Computed values

Compound, Symmetry, Method, Average volume per atom [A^3/atom]
monoclinic PbU2O4Cl4, No. 12, r²SCAN+rVV10, 22